RbLaSi(CN2)4 in I-4 by DFT (r2SCAN) → frequency of the highest polar LO mode 2256 cm^-1
double perovskite Sr2InOsO6, at T = 600 K by DFT (r2SCAN) → phononic part of the thermal conductivity 2.3 W/m-K, isotope-pure lattice thermal conductivity (LTC) 2.3 W/m-K, lattice thermal conductivity at a grain size of 100 nm 2.0 W/m-K, thermal diffusivity of the lattice 0.77 mm²/s, constant-volume volumetric heat capacity ρc_v 2.97 MJ/(m³ K), anharmonic phonon line width in % of frequency (heat-capacity-weighted average) 6.4
MgGeF6 in Fm-3m, holes by r²SCAN + spin-orbit coupling → S at carrier concentration 1e+18 cm⁻³ and T = 900 K 894 uV/K, S at carrier concentration 1e+19 cm⁻³ and T = 900 K 696 uV/K, S at carrier concentration 1e+20 cm⁻³ and T = 900 K 498 uV/K, S at carrier concentration 1e+21 cm⁻³ and T = 900 K 298 uV/K
RbLiHfS3 in Cmcm by DFT (r2SCAN) → phonon contribution to the Helmholtz free energy (T = 50 K) 40 meV per atom, phonon contribution to the Helmholtz free energy (T = 100 K) 36 meV per atom, phonon contribution to the Helmholtz free energy (T = 200 K) 19 meV per atom, phonon contribution to the Helmholtz free energy (T = 298 K) -9 meV per atom, phonon contribution to the Helmholtz free energy (T = 600 K) -133 meV per atom, phonon contribution to the Helmholtz free energy (T = 1000 K) -356 meV per atom